First-principles data

compound & space group & functional & remark & energy of formation [eV per atom] & lab value \\
\hline
RuWO$_{5}$ (ruthenium tungsten oxide) & Amm2 & LAK & doubtful: it includes the strain energy of another functional's geometry & -1.80 & - \\
MgTiF$_{6}$ (magnesium titanium fluoride) & P$\bar{3}$1c & SCAN & doubtful: it includes the strain energy of another functional's geometry & -3.78 & - \\
CuZrP$_{2}$ (copper zirconium phosphide) & P4/nmm & DFT (PBEsol) & - & -0.86 & - \\
AlAs$_{2}$GaN$_{4}$ & I$\bar{4}$ & WC & doubtful: it includes the strain energy of another functional's geometry & 0.17 & - \\
intermetallic Bi$_{2}$Au$_{2}$Sn & P3m1 & MACE-MPA-0 (machine-learned potential) & doubtful: it relaxed to a cell whose proportions differ from the given one's by over 8% & -0.01 & - \\
Zn$_{2}$SO$_{4}$ & P2/c & r²SCAN+D3(BJ) & - & -1.33 & - \\
Ba$_{4}$W$_{2}$SO$_{7}$ & C2/m & r2SCAN meta-GGA & - & -2.40 & - \\
Ga$_{2}$Ti$_{2}$O$_{7}$ (gallium titanium oxide) & C2/m & DFT-LDA & doubtful: it includes the strain energy of another functional's geometry & -2.76 & - \\
In$_{3}$Se$_{2}$S$_{2}$ & C2/m & DFT (PBEsol) & - & -0.50 & - \\
CaTcF$_{6}$ (calcium technetium fluoride) & P312 & PET-MAD-S 1.6 (machine-learned potential) & - & -2.89 & - \\
Rb$_{3}$K$_{2}$LiP$_{2}$ (rubidium potassium lithium phosphide) & R$\bar{3}$m & PET-OMat-S+D3(BJ) (machine-learned potential) & - & -0.32 & - \\
chalcopyrite CdGeAs$_{2}$ & I$\bar{4}$2d & DFT-LDA & - & -0.05 & formation enthalpy -0.168 eV/atom \\
Zr4GaPbC2 & P-6m2 & r2SCAN meta-GGA & - & -0.86 & - \\
intermetallic Li$_{3}$Sn & Fm$\bar{3}$m & DFT (PBEsol) & - & -0.41 & - \\
intermetallic Ba$_{2}$IrAl & R3m & WC & doubtful: it includes the strain energy of another functional's geometry & -0.35 & - \\
intermetallic Nb$_{3}$Cr$_{2}$ & I4/mmm & SevenNet-l3i5 (machine-learned potential) & - & 0.12 & - \\